compound & symmetry & case & method & result \\
\hline
ZrFeSi0.75P0.25 & No. 62 & random-alloy phase & r2SCAN meta-GGA & mean nearest-neighbor Zr–Si bond distance 2.73 Å; mean nearest-neighbor Zr–P bond distance 2.70 Å; mean nearest-neighbor Fe–Si bond distance 2.45 Å; mean nearest-neighbor Fe–P bond distance 2.43 Å \\
Mg2I3Cl & C2/m & - & HSE06 hybrid DFT & theoretical monolayer band gap 4.81 eV \\
chalcopyrite MgSiP2 & - & Si vacancy & r2SCAN with HSE06 band edges & N_unpaired (q = +2) 0.00; N_unpaired (q = +1) 1; N_unpaired (q = 0) 0.00 \\
NbH & Cccm & (110) surface, ending in NbH2 over Nb & r2SCAN meta-GGA & work function Φ 3.8 eV \\
ordered Mg0.25Cd0.25Zn0.5O & No. 121 & (001) facet, half a layer of Zn termination above 2 O & r2SCAN meta-GGA & isotropic part of the surface stress tensor (positive for tension) -1.3 N/m \\
BaBiO(BO3) & Pnma & Ba migration by the vacancy mechanism, charge: 2, path: the easiest that leads in all three directions & r2SCAN on a learned potential's paths & 3D migration barrier 3.12 eV \\
zinc-blende CdTe & F-43m & Ru on Cd's site & r2SCAN+rVV10 with HSE06 band edges & (2+/+) defect level above the top of the valence band 0.25 eV; (2+/+) defect level below the bottom of the conduction band 1.32 eV; (+/0) defect level above the top of the valence band 0.70 eV; (+/0) defect level below the bottom of the conduction band 0.88 eV; (0/−) defect level above the top of the valence band 1.10 eV; (0/−) defect level below the bottom of the conduction band 0.47 eV \\
lanthanum cobalt boride (LaCo4B) & No. 191 & (11-22) facet, Co termination above 2 Co & r2SCAN meta-GGA & E_surf 1.7 J m-2 \\
Co2(SeO3)F2 & Pnma & (011) surface, ending in O over Se & r2SCAN+U & isotropic part of the surface stress tensor (positive for tension) 0.9 N/m \\
Na6CoSe4 & P63mc & (10-10) surface, ending in Na over 2 Na & r2SCAN meta-GGA & magnetic moment within the atomic spheres of the uppermost Co atoms 2.39 μB \\
orthorhombic MgSiN2 & - & interstitial N & r2SCAN with HSE06 band edges & zero-phonon energy for electron capture at a centre of charge 0 3.02 eV; relaxation energy E_rel (electron capture, initial charge 0) 0.94 eV; mean energy of the phonons coupled to electron capture by a center of charge 0 100 meV; lower limit on the Huang–Rhys factor for electron capture by a center of charge 0 9.4; configuration-coordinate crossing-point barrier for electron capture by the 0 charge state 1.16 eV; PL peak position for radiative electron capture by the 0 charge state 2.08 eV \\
CuAlTeS & I212121 & (110) surface, ending in CuAlS2 over CuAlTe2, from the bulk band edges & HSE06 hybrid DFT & electron affinity (EA) 4.0 eV \\